First-principles data

harmonic transition-state theory on optB88-vdW//rev-vdW-DF2 run on SiHF2(a) → SiF2(a) + H(a) on the (110) face of CsCl-prototype RuSi terminated by both Ru and Si (remark: the same calculation in rev-vdW-DF2 missed its lab check on barriers) finished: log10 of the forward rate constant in s⁻¹ (200 °C) = 8.9, log10 of the forward rate constant in s⁻¹ (300 °C) = 9.7, log10 of the forward rate constant in s⁻¹ (400 °C) = 10.4, log10 of the backward rate constant in s⁻¹ (300 °C, per site at unit coverages) = 10.5
r2SCAN+rVV10 run on (001)-oriented polar orthorhombic HfO2 (space group Pca2_1) between short-circuited tungsten-terminated WN(0001) electrodes, 8 cation layers thick, NiAs-type WN strained to match the film, abrupt interfaces, single domain, polarization referenced to cubic fluorite (remark: not checked against measurements; the electrode is strained by up to 6.7%) finished: out-of-plane zero-field polarization of the structure in the film's middle (counted from cubic fluorite) = 58.4 μC/cm², electric displacement field in the film's middle = 59.5 μC/cm², out-of-plane strain in the film's middle (relative to the bulk at the same in-plane lattice) = -0.1 %
r2SCAN+rVV10 run on SiHMe3 adsorbed on Si(100)-(2×1), with one NH2 and one H on each dimer, and every NH2 on the same side of the row, molecularly adsorbed at 0.85 per nm² (remark: not checked against measurements) finished: adsorption energy (negative if bound) = -0.38 eV
r2SCAN+rVV10 run on amorphous Si3N4 with 4.3 NH2 and 4.3 NH per nm², reaction MoO2Br2 → MoO2Br2* (in which the surface's Si-N bond parts), 1.16 nm² cell (remark: this method missed its lab check on barriers; its edge-sharing tetrahedra may be unusually reactive; one patch of a glass that a learned potential made; the slab has a lower form) finished: activation barrier (from the adsorbed state) = 1.25 eV, transition-state energy (relative to the separated reactants) = -0.27 eV
B2GP-PLYP-D3(BJ)//ωB97X-D3(BJ) run on reaction (CF3)2CHOH(g) + e⁻ → (CF3)2COH⁻(g) + H(g), parent molecule: hexafluoroisopropanol (remark: not checked against measurements) finished: thermochemical threshold energy at 0 K = 1.95 eV
RPBE run on CsCl-type OsAl (remark: not checked against measurements) finished: Fermi surface area summed over both spins = 53.7 Å⁻², mean Fermi velocity = 7.89 ×10⁵ m/s, density of states at the Fermi level = 0.681 states/(eV atom)
PBEsol on HSE06 geometries run on bixbyite indium(III) oxide, Fe-on-In substitution, charge 0, spin 5/2, on the In site with 6 O at a mean 2.19 Å, about C2 symmetry, nucleus: In with 6 O at 2.12 to 2.24 Å, 3.35 Å from the atom with the most spin, mean of 2 alike (remark: the sign means little, as η is near 1) finished: quadrupole coupling eQVzz/h of ¹¹⁵In = -100 MHz
HSE06-D3(BJ)//r2SCAN+rVV10 with a ωB97M-V cluster correction run on α-cristobalite SiO2(101) with 4.9 single silanols per nm², etch step (*O)3Hf(OH) + HCl(g) → (*O)3HfCl + H2O(g) (HCl replacing OH; Hf in place of the reacting Si atom), 1.63 nm² cell (remark: not checked against measurements) finished: reaction energy (from the separated reactants to the separated products) = -0.41 eV, reaction energy (from the separated reactants to the adsorbed products, before desorption) = -1.00 eV, desorption energy of the gaseous product = 0.59 eV
B3LYP-D4/C-PCM run on the intermediate in the aqueous cleavage of the Si-B bond of SiH2(OH)-BH3⁻ (a cluster model of boron-doped silicon) by water, 3 further explicit waters, in pure water, direct path with no adduct; at this point: with the bond whole finished: Si-B distance (bond to the leaving group) = 2.404 Å
r2SCAN ΔSCF on r2SCAN+rVV10 geometries run on bare α-Al2O3(0001), N atom (bonded to H and 2 C) of intact adsorbed pyrrole, coverage 0.73 per nm² finished: core-level N 1s binding energy (from the vacuum level of the adsorbate-free surface, calibrated to one measured line) = 405.88 eV
LAK on r2SCAN geometries run on a-Ga2O3, Ga atom (bonded to 4 O at 1.80 to 1.85 Å) (the higher in coupling of 2 such), melt-quench model no. 4, without defects (remark: such values missed their lab check; a learned potential made the glass) finished: quadrupole coupling C_Q of ⁷¹Ga = 9.8 MHz
LDA on rescaled PBEsol geometries run on cobalt disilicide, B-steps, running along a close-packed direction with triangular microfacets, on the (111) surface, fluorite phase, monolayer step from vicinal (553), unreconstructed 14.1 Å terraces topped by an intact Si-Co-Si triple layer, edge termination ranked second in stability by PBEsol at the middle of the chemical potential range, its most undercoordinated atom Si with 4 neighbors, 1 extra Si per repeat unit beyond bulk and terraces (remark: the same calculation in r2SCAN+rVV10 missed its lab check) finished: step formation energy per period (chemical potentials midway between the pure elements' limits) = 1262 meV, step formation energy per length (chemical potentials midway between the pure elements' limits) = 337.5 meV/Å, step formation energy per period (Co-rich, at pure Co's chemical potential) = 1723 meV, step formation energy per period (Si-rich, at pure Si's chemical potential) = 800 meV
RPBE//rev-vdW-DF2 run on decomposition of adsorbed IrO(chd) to adsorbed IrO and adsorbed 1,3-cyclohexadiene on Ir(111), chd: 1,3-cyclohexadiene finished: activation barrier from the adsorbed reactant = 1.63 eV
HSE06-D3(BJ) on r2SCAN+rVV10 geometries run on monolayer BN on a polar monolayer of CuInP2Se6, √7×√7 on 1×1 cells, rotated by 19°, the polar layer strained to fit, as the polar layer's dipole switches from away from BN to toward it (remark: not checked against measurements) finished: change in the electrostatic potential step (vacuum above minus below) = 0.766 V
r2SCAN meta-GGA run on polar Pca2₁ phase of HfO2 doped with N on 9.38% of anion sites and compensated by vacancies on 4.69% of O sites, relaxed lattice, Hf32O55N6 simulation cell (remark: not checked against measurements) finished: mean optical permittivity = 4.94
HSE06 on r2SCAN geometries run on SiC (P63mc), basal 90° Shockley partial, 4H polytype, Burgers vector 1/3⟨1-100⟩, line along ⟨11-20⟩, glide plane (0001), core structure: glide set, with the single-period reconstruction, dipole array with cores 19 Å apart (remark: this method missed its lab check) finished: highest filled level above the bulk valence band (over both cores, with a bulk gap of 3.14 eV) = 0.50 eV, lowest empty level above the bulk valence band (over both cores, with a bulk gap of 3.14 eV) = 2.61 eV
LAK on r2SCAN geometries run on reduced-density amorphous InGaZnO4 (ρ = 4.75 g cm⁻³), O atom (bonded to 1 Ga and 2 Zn; 2.89 Å from the defect) at an O vacancy holding one H (charge -1; as H on metal; the missing O was bonded to 2 In and 1 Ga; nearest metals Ga at 1.7 Å, In at 1.9 Å, Ga at 3.3 Å, Zn at 3.6 Å and In at 3.7 Å) (remark: such values missed their lab check; a learned potential made the glass; it may ionize in a larger cell; metals trap two of the electrons, and in HSE06 such forms are almost never as stable as charge +1) finished: quadrupole coupling C_Q of ¹⁷O = 4.71 MHz
B2GP-PLYP-D3(BJ)//ωB97X-D3(BJ) run on SbF4 + F channel of gas-phase SbF5 dissociation (remark: not checked against measurements) finished: bond dissociation energy at 0 K = 4.22 eV
LC-ωPBE-D3(BJ)/SMD//B3LYP-D4 run on aqueous cleavage of the Si-Si bond of Si(AsH2)(SiH3)(OH)-SiH3 (a cluster model of silicon with arsenic) by F⁻, associative pathway, 3 additional explicit waters, etchant concentration 1 mol/L (remark: this method missed its lab check) finished: Gibbs energy barrier at 25 °C (largest rise from the reactants or any minimum reached first) = 91.6 kJ/mol, log10 of the Eyring rate per bond in s⁻¹ (25 °C, 1 mol/L of etchant) = -3.3
r2SCAN+rVV10 run on bare RuAl(110) surface, F atom (bonded to Si; one of 2 alike) of intact adsorbed SiF2, areal coverage of 1.00 per square nanometer finished: bond length F-Si = 1.61 Å, height above the adsorbate-free surface's top heavy atom = 2.9 Å
r2SCAN+rVV10 run on GaN (wurtzite), Y content 33.3% of cation sites, (0001) film, biaxial strain ε = -1%, one Ga32Y16N48 quasirandom cell, lowest-lying unconstrained +P to −P path found, 48 f.u. (remark: not checked against measurements) finished: switching barrier = 52.3 meV per formula unit
r2SCAN-D4//ωB97X-D3(BJ) run on gas-phase dissociative ionization e⁻ + CoMe(CO)3 → CoMe(CO)2⁺ + CO + 2 e⁻ (remark: not checked against measurements; the double hybrid and the other functionals disagree; a ground state's spin is unsure) finished: thermochemical threshold energy at 0 K = 9.35 eV
r2SCAN + a Boltzmann size-effect model run on C54 TiSi2 (Fddd), (010) top surface, current along [100], single crystal with fully diffuse surfaces, with a the shortest axis and c the longest (remark: not checked against measurements; its bulk resistivity comes from a calculation that missed its lab check) finished: thin-film resistivity at 295 K (5 nm thick) = 19.1 μΩ cm, thin-film resistivity at 295 K (10 nm thick) = 14.9 μΩ cm, thin-film resistivity at 295 K (20 nm thick) = 12.6 μΩ cm
r2SCAN+rVV10 run on polar o-Hf0.5Zr0.5O2 with 6.25% of the cations replaced by Ca and 3.12% of the O sites left vacant as compensation, (001) film, in-plane biaxial strain +2%, a single quasi-random Hf15Zr15Ca2O62 configuration finished: effective coordination number of Ca = 5.9, mean bond length of Ca = 2.328 Å, effective coordination number of Hf = 6.5, mean bond length of Hf = 2.137 Å, effective coordination number of Zr = 6.3, mean bond length of Zr = 2.148 Å
optB88-vdW//rev-vdW-DF2 run on CHC* on Si-terminated tetragonal WSi2(112), supercell area of 1.24 nm² (remark: not checked against measurements; the surface itself rearranges) finished: mean formation energy per adsorbate (11.3 per nm², against CH4(g) and H2(g)) = 3.36 eV, mean formation energy per adsorbate (12.9 per nm², against CH4(g) and H2(g)) = 3.50 eV
LAK on r2SCAN geometries run on gallium zinc oxide (amorphous, 1 Ga per 2 Zn), Zn atom (bonded to 4 O at 1.89 to 2.24 Å), melt-quench model no. 2, without defects (remark: such values missed their lab check; a learned potential made the glass) finished: quadrupole coupling C_Q of ⁶⁷Zn = 33.0 MHz
HSE06 hybrid DFT run on wurtzite ZnO (P63mc), F on O's site next to a vacancy of Zn, charge +1, spin 1, about Cs symmetry, nucleus: O with 4 Zn at 1.95 to 1.98 Å, 3.02 Å from the atom with the most spin, mean of 2 alike finished: isotropic ¹⁷O hyperfine coupling a = -1.88 MHz, axial ¹⁷O hyperfine coupling b (A∥ = a + 2b) = -2.95 MHz, quadrupole coupling eQVzz/h of ¹⁷O = -0.61 MHz, field-gradient asymmetry η = 0.37, net spin on the atom (in its Voronoi cell) = 0.032 electrons, net s spin on the atom (in its PAW sphere) = 0.001 electrons
r2SCAN meta-GGA run on indium gallium oxide (amorphous, 2 In per 1 Ga), O atom (bonded to 1 In and 2 Ga; 2.81 Å from the defect) at interstitial H (charge -1; as H on metal; nearest metals In at 1.9 Å, Ga at 2.4 Å, In at 2.6 Å, Ga at 2.9 Å and In at 3.0 Å) (remark: not checked against measurements; a learned potential made the glass; usually not the lowest form at this charge; without the cell's charged background, about 0.2 eV higher per unit of positive charge; with the core hole its sign may differ) finished: initial-state O 1s binding-energy shift (relative to its element's mean in the defect-free film) = 0.03 eV, initial-state O 1s binding-energy shift (relative to the same atom without the defect) = 0.03 eV
ωB97M-V/SMD//B3LYP-D4 with 12 explicit outer waters run on [Hf(OH)5(H2O)]⁻ = [Hf(OH)6]²⁻ + H⁺ (aqueous) (remark: this method missed its lab check; the method's mean absolute error on like measurements is 1.6 log units; a structure keeps a stray imaginary mode) finished: pKa at 25 °C = 9.3, standard Gibbs energy of reaction at 25 °C = 52.8 kJ/mol
optB88-vdW//rev-vdW-DF2 run on C2H6 adsorbed on Ni-terminated δ-Ni2Si(100) (axes b < a < c) (remark: the same calculation in rev-vdW-DF2 missed its lab check on binding energies) finished: harmonic free energy of adsorption at 10 Pa (200 °C) = 0.62 eV, harmonic free energy of adsorption at 10 Pa (300 °C) = 0.83 eV, harmonic free energy of adsorption at 10 Pa (400 °C) = 1.03 eV
HSE06 hybrid DFT run on hexagonal La2O3 (P-3m1), Ru on La's site, with the pure elements as reservoirs (remark: an unsure finite-size correction; a hybrid suits this metal reservoir poorly; not checked against measurements) finished: formation energy with Fermi level at valence band top (charge +5) = 1.03 eV
rev-vdW-DF2 with HSE06 band edges run on ferroelectric LiNbO3 (R3c), Ni on Li's site, with the pure elements as reservoirs (remark: not checked against measurements) finished: formation energy with Fermi level in mid gap = 2.54 eV, most stable charge with Fermi level in mid gap = 1 e